| Formula | Case | Theory | Remark | Result |
|---|---|---|---|---|
| rutile TiO₂ with 1 Ti replaced by Mg and 1 oxygen vacancy in a supercell of 8 formula units | coherent (110) epitaxy on IrO₂, most stable of the configurations tested, P1, ideal rutile setting with a ≤ b | LDA | not checked against measurements; for one orientation of the dopants | a 4.454 Å; unit-cell dimension b 4.456 Å; c-axis length 3.140 Å; volume per formula unit 31.14 Å³; maximum angular distortion of the unit cell from 90° 1.9 deg |
| free-standing (010) slab of polar orthorhombic (Pca21) Hf₀.₅Zr₀.₅O₂ with 4 cation layers | polar c axis, layer-by-layer Hf/Zr ordering, 2 adsorbed H₂O per face per 27 Å² surface unit cell | one-shot HSE06 on r²SCAN+rVV10 orbitals and geometries | not checked against measurements; sensitive to the arrangement of H | shift in bulk-based ionization potential from the bare-slab value (averaged over both surfaces) -0.71 eV |
| wurtzite-type AlN with magnesium substituted on 25% and tantalum on 12.5% of the cation sites | uniform switching path through layered-hexagonal, (0001) film, ε_biax = 0%, one quasirandom Al₃₀Mg₁₂Ta₆N₄₈ cell | r²SCAN+rVV10 | not checked against measurements | energy barrier for polarization reversal 225.8 meV per formula unit; E_reversed − E_initial (dopants fixed in place) -0.5 meV per formula unit; switched charge density along c divided by two (P_s) 122.3 μC/cm² |
| clean m-HfO₂(001) | etch step COF2(g) → COF (on 1 Hf and 1 O) + F (on 2 Hf) (COF2 breaking its C-F bond), A = 1.06 nm² per surface cell | RPBE//r²SCAN+rVV10 | not checked against measurements; the surface is metastable, as it has a lower form | adsorption energy E_ads prior to reaction, with negative values for exothermic adsorption -0.01 eV; reaction energy ΔE_r from the isolated reactants to the product -2.20 eV |
| gas-phase reaction TeHEt → TeH2 + C2H4 | - | transition-state theory on r²SCAN-D4//PBE0-D3(BJ) | not checked against measurements | log10[k∞(200 °C)/s⁻¹] -6.4; log10[k∞(300 °C)/s⁻¹] -2.8; log10[k∞(400 °C)/s⁻¹] -0.2 |
| amorphous Si3N4 with 4.3 NH2 and 4.3 NH per nm² | (cyclopentadienyl)tris(dimethylamido)hafnium adsorbed on a full inhibitor layer of butanoic acid (bound by nPrCOOH + NH2* → C4H7O2* + NH3; 4.3 per nm²), 1.16 nm² cell, gas at 10 Pa | transition-state theory on rev-vdW-DF2//r²SCAN+rVV10 | not checked against measurements; one patch of a glass that a learned potential made; the slab has a lower form; with estimated vibrations | log10 of the equilibrium fractional coverage by the intact molecule at 250 °C, ignoring reactions -8.6 |
| Ba-doped tetragonal (P42/nmc) HfO₂ with Ba on 3.12% of cation sites and compensating vacancies on 1.56% of O sites | in-plane lattice fixed to the polar phase's (111) plane at +3% biaxial strain, most stable orientation of this phase, one Hf₃₁BaO₆₃ special quasirandom structure | r²SCAN+rVV10 | this method missed its lab check; the tetragonal cell is distorted, and is tetragonal only on average | ΔE relative to the polar Pca2_1 film 17.8 meV per formula unit |
| amorphous oxide with a metal composition of In:Ga:Zn = 3:2:1 | O atom (bonded to 2 In, 1 Ga and 1 Zn; 2.40 Å from the defect) at an O vacancy holding one H (charge +1; as H on metal; the missing O was bonded to 2 In and 2 Ga; nearest metals In at 2.0 Å, Ga at 2.3 Å, In at 2.3 Å, Ga at 2.4 Å and In at 2.9 Å) | r2SCAN | not checked against measurements; a learned potential made the glass; without the cell's charged background, about 0.2 eV higher per unit of positive charge; with the core hole its sign may differ | initial-state O 1s binding energy relative to the average for oxygen in the defect-free film 0.72 eV; initial-state oxygen 1s core-electron binding energy minus that of the same atom without the defect 0.46 eV |
| Cl⁻ + IrH₂Cl⁺ ion-pair channel of gas-phase IrH₂Cl₂ under electron impact | - | B2GP-PLYP-D3(BJ)//ωB97X-D3(BJ) | not checked against measurements | minimum energy thermochemically required for the reaction at 0 K 8.96 eV |
| dissociative electron capture by gaseous RuH(PF₃)₂ to give Ru(PF₃)₂ + H⁻ | - | PBE0-D3(BJ)//ωB97X-D3(BJ) | not checked against measurements; a ground state's spin is unsure | minimum energy thermochemically required for the reaction at 0 K 2.13 eV |
| GaN(0001), with three Cl for every four top Ga atoms | reaction Ga* + Cl* + Hacac(g) → Ga(acac)* + HCl(g) at a top Ga atom (originally bonded to 3 N and 2 Cl), A = 1.05 nm² per surface cell | rev-vdW-DF2//r²SCAN+rVV10 | not checked against measurements; the polar slab has an unscreened field | ΔE of ligand uptake 0.15 eV |
| normal spinel Al₂MgO₄ | As_{Al} | HSE06 | a further charge may be stable | most positive stable charge state 2 e; lower end of the stable charge-state range -4 e |